{"formula": "ordered Ag₂Mg₀.₁₂₅Cd₀.₈₇₅SiTeSe₃", "sg": "Cm", "case": "spin-paired calculation", "xc": "r2SCAN+rVV10", "density [g/cm³]": 5.56, "cohesive energy [eV/atom]": 3.26}
{"formula": "LuWN₃", "sg": "C2/c", "xc": "r2SCAN", "density [g/cm³]": 8.91, "energy above competing phases [meV/atom]": -76, "cohesive energy [eV/atom]": 6.50}
{"formula": "RbHf₆N₇", "sg": "P3m1", "xc": "r2SCAN", "density [g/cm³]": 11.64, "energy above competing phases [meV/atom]": 24, "cohesive energy [eV/atom]": 6.92, "states at Fermi level [per eV per atom]": 0.13}
{"formula": "Li2Rh2Pt2GeSi", "sg": "P-4m2", "xc": "r2SCAN", "density [g/cm³]": 11.60, "energy above competing phases [meV/atom]": 9, "cohesive energy [eV/atom]": 4.98, "states at Fermi level [per eV per atom]": 0.26}
{"formula": "Hf₂Ta₂O₉", "sg": "Ima2", "xc": "r2SCAN", "density [g/cm³]": 10.62, "energy above competing phases [meV/atom]": 29, "cohesive energy [eV/atom]": 7.56}
{"formula": "Cu₁₂Cd₆Sb₂Si₅Te₁₁S₁₂", "sg": "P1", "xc": "r2SCANh", "density [g/cm³]": 5.30, "energy above competing phases [meV/atom]": 99}
{"formula": "PbHf2O6", "sg": "P321", "xc": "r2SCAN", "density [g/cm³]": 9.50, "cohesive energy [eV/atom]": 6.38}
{"formula": "Sc6WN8", "sg": "R3m", "xc": "r2SCAN", "density [g/cm³]": 5.28, "cohesive energy [eV/atom]": 6.50}
{"formula": "NaPr₂RuO₆", "sg": "P2₁/c", "xc": "r2SCAN", "density [g/cm³]": 6.38, "energy above competing phases [meV/atom]": -38}
{"formula": "Zr₅Ta₄C₅N₄", "sg": "R3̄m", "xc": "r2SCAN", "density [g/cm³]": 10.18, "energy above competing phases [meV/atom]": 79, "cohesive energy [eV/atom]": 7.75, "states at Fermi level [per eV per atom]": 0.25}
{"formula": "TbCrSi", "sg": "Pnma", "xc": "r2SCAN", "density [g/cm³]": 6.73, "energy above competing phases [meV/atom]": 40, "states at Fermi level [per eV per atom]": 0.12}
{"formula": "ordered Ba₀.₅Ca₀.₅Pd₂Si₂", "sg": "Pmma", "xc": "r2SCAN", "density [g/cm³]": 6.21, "energy above competing phases [meV/atom]": 53, "cohesive energy [eV/atom]": 4.66, "states at Fermi level [per eV per atom]": 0.45}
{"formula": "YTiNb₂S₆", "sg": "P6₃22", "xc": "r2SCAN", "density [g/cm³]": 4.24, "energy above competing phases [meV/atom]": 57, "cohesive energy [eV/atom]": 5.60, "states at Fermi level [per eV per atom]": 0.39}
{"formula": "Hf₂Ti₅Al₁₃", "sg": "P4/mmm", "xc": "r2SCAN", "density [g/cm³]": 4.83, "energy above competing phases [meV/atom]": 79, "cohesive energy [eV/atom]": 4.54, "states at Fermi level [per eV per atom]": 0.49}
{"formula": "SrY₁₁Zn₂Se₁₀", "sg": "P4/nmm", "xc": "r2SCAN", "density [g/cm³]": 5.58, "energy above competing phases [meV/atom]": 36, "cohesive energy [eV/atom]": 4.92, "states at Fermi level [per eV per atom]": 0.39}
{"formula": "SnNb₆S₁₄", "sg": "R3", "xc": "r2SCAN+rVV10", "density [g/cm³]": 4.43, "energy above competing phases [meV/atom]": 68, "cohesive energy [eV/atom]": 5.18}